Calculated properties

Crystal; Space group; Case; Functional; Remark; Formation energy E_f [eV]
Ru₄YLa; F4̄3m, cubic; neutral Ru_Y, pure-element reservoirs, 24-atom supercell; HSE06; doubtful: it includes the strain energy of another functional's geometry; 4.14